| formula | system | functional | remark | result |
|---|---|---|---|---|
| Ca–Fe pair (neutral atoms, isolated) | lowest electronic state found, relative to the separate atoms | scalar-relativistic LDA | not checked against measurements | interaction energy at a separation of 0.2 Å 9783.8 eV; interaction energy at a separation of 0.25 Å 6078.7 eV; interaction energy at a separation of 0.3 Å 3914.7 eV; interaction energy at a separation of 0.35 Å 2616.2 eV; interaction energy at a separation of 0.4 Å 1821.5 eV; interaction energy at a separation of 0.45 Å 1319.2 eV |
| B–Pd pair (neutral atoms, isolated) | lowest electronic state found, relative to the separate atoms | scalar-relativistic Hartree-Fock | not checked against measurements | interaction energy at a separation of 0.9 Å 52.51 eV; interaction energy at a separation of 1 Å 29.26 eV; interaction energy at a separation of 1.1 Å 15.98 eV; interaction energy at a separation of 1.2 Å 8.301 eV; interaction energy at a separation of 1.3 Å 3.841 eV; interaction energy at a separation of 1.4 Å 1.281 eV |
| W–Tl pair (neutral atoms, isolated) | lowest electronic state found, relative to the separate atoms | scalar-relativistic PBE0 | not checked against measurements; lacks spin-orbit coupling, which matters here | interaction energy at a separation of 2 Å 4.656 eV; interaction energy at a separation of 2.2 Å 1.158 eV; interaction energy at a separation of 2.4 Å -0.626 eV; interaction energy at a separation of 2.6 Å -1.378 eV |
| I–Bi pair (neutral atoms, isolated) | lowest electronic state found, relative to the separate atoms | scalar-relativistic ωB97M-V | not checked against measurements | interaction energy at a separation of 0.4 Å 9323.2 eV; interaction energy at a separation of 0.45 Å 6571.3 eV; interaction energy at a separation of 0.5 Å 4794.6 eV; interaction energy at a separation of 0.6 Å 2701.3 eV; interaction energy at a separation of 0.7 Å 1583.3 eV; interaction energy at a separation of 0.8 Å 976.2 eV |
| Mn–Rb pair (neutral atoms, isolated) | lowest electronic state found, relative to the separate atoms | scalar-relativistic LDA | not checked against measurements | interaction energy at a separation of 2 Å 1.694 eV; interaction energy at a separation of 2.2 Å 0.742 eV; interaction energy at a separation of 2.4 Å 0.203 eV; interaction energy at a separation of 2.6 Å -0.121 eV; interaction energy at a separation of 2.8 Å -0.295 eV; interaction energy at a separation of 3 Å -0.461 eV |
| I–Tl pair (neutral atoms, isolated) | lowest electronic state found, relative to the separate atoms | scalar-relativistic MP2 | not checked against measurements | interaction energy at a separation of 0.45 Å 6414.5 eV; interaction energy at a separation of 0.5 Å 4669.5 eV; interaction energy at a separation of 0.6 Å 2634.9 eV; interaction energy at a separation of 0.7 Å 1536.1 eV; interaction energy at a separation of 0.8 Å 938.0 eV; interaction energy at a separation of 0.9 Å 592.9 eV |
| an isolated pair of neutral S and Ta atoms | lowest electronic state found, relative to the separate atoms | scalar-relativistic Hartree-Fock | not checked against measurements | interaction energy at a separation of 0.25 Å 10791.0 eV; interaction energy at a separation of 0.3 Å 6866.7 eV; interaction energy at a separation of 0.35 Å 4590.8 eV; interaction energy at a separation of 0.4 Å 3185.0 eV; interaction energy at a separation of 0.45 Å 2252.7 eV; interaction energy at a separation of 0.5 Å 1614.4 eV |
| an isolated pair of neutral Be and Mn atoms | lowest electronic state found, relative to the separate atoms | scalar-relativistic ωB97M-V | not checked against measurements | interaction energy at a separation of 0.1 Å 7330.7 eV; interaction energy at a separation of 0.125 Å 5145.2 eV; interaction energy at a separation of 0.15 Å 3789.7 eV; interaction energy at a separation of 0.2 Å 2223.8 eV; interaction energy at a separation of 0.25 Å 1385.6 eV; interaction energy at a separation of 0.3 Å 904.9 eV |
| Cd–Os pair (neutral atoms, isolated) | lowest electronic state found, relative to the separate atoms | scalar-relativistic Hartree-Fock | not checked against measurements; lacks spin-orbit coupling, which matters here | interaction energy at a separation of 1.1 Å 178.5 eV; interaction energy at a separation of 1.2 Å 118.2 eV; interaction energy at a separation of 1.3 Å 79.23 eV; interaction energy at a separation of 1.4 Å 53.96 eV; interaction energy at a separation of 1.5 Å 37.47 eV; interaction energy at a separation of 1.6 Å 25.93 eV |
| Ni–Xe pair (neutral atoms, isolated) | lowest electronic state found, relative to the separate atoms | scalar-relativistic CCSD(T) | not checked against measurements | interaction energy at a separation of 0.3 Å 9223.3 eV; interaction energy at a separation of 0.9 Å 260.3 eV; interaction energy at a separation of 1 Å 158.4 eV; interaction energy at a separation of 1.1 Å 98.15 eV; interaction energy at a separation of 1.2 Å 61.90 eV; interaction energy at a separation of 1.3 Å 39.46 eV |
| He–V pair (neutral atoms, isolated) | lowest electronic state found, relative to the separate atoms | scalar-relativistic CCSD(T) | not checked against measurements | interaction energy at a separation of 2.2 Å 0.480 eV; interaction energy at a separation of 2.4 Å 0.321 eV |
| an isolated pair of neutral O and Ba atoms | lowest electronic state found, relative to the separate atoms | scalar-relativistic ωB97M-V | not checked against measurements | interaction energy at a separation of 0.5 Å 869.9 eV; interaction energy at a separation of 0.6 Å 497.4 eV; interaction energy at a separation of 0.7 Å 303.9 eV; interaction energy at a separation of 0.8 Å 189.1 eV; interaction energy at a separation of 0.9 Å 113.9 eV; interaction energy at a separation of 1 Å 66.07 eV |
| Ge–Pd pair (neutral atoms, isolated) | lowest electronic state found, relative to the separate atoms | scalar-relativistic r²SCAN | not checked against measurements | interaction energy at a separation of 1.3 Å 36.60 eV; interaction energy at a separation of 1.4 Å 21.31 eV; interaction energy at a separation of 1.5 Å 11.61 eV; interaction energy at a separation of 1.6 Å 5.501 eV; interaction energy at a separation of 1.8 Å -0.648 eV; interaction energy at a separation of 2 Å -2.752 eV |
| Ca–Ta pair (neutral atoms, isolated) | lowest electronic state found, relative to the separate atoms | scalar-relativistic LDA | not checked against measurements | interaction energy at a separation of 0.3 Å 8317.6 eV; interaction energy at a separation of 0.35 Å 5544.2 eV; interaction energy at a separation of 0.4 Å 3802.7 eV; interaction energy at a separation of 0.45 Å 2654.8 eV; interaction energy at a separation of 0.5 Å 1897.0 eV; interaction energy at a separation of 0.6 Å 1039.8 eV |
| Ti–Sr pair (neutral atoms, isolated) | lowest electronic state found, relative to the separate atoms | scalar-relativistic PBE0 | not checked against measurements | interaction energy at a separation of 2 Å 2.346 eV; interaction energy at a separation of 2.2 Å 1.059 eV; interaction energy at a separation of 2.4 Å 0.424 eV; interaction energy at a separation of 2.6 Å 0.131 eV |
| Sb–Bi pair (neutral atoms, isolated) | lowest electronic state found, relative to the separate atoms | scalar-relativistic PBE0 | not checked against measurements; lacks spin-orbit coupling, which matters here | interaction energy at a separation of 2 Å 2.847 eV; interaction energy at a separation of 2.2 Å -0.906 eV; interaction energy at a separation of 2.4 Å -2.285 eV |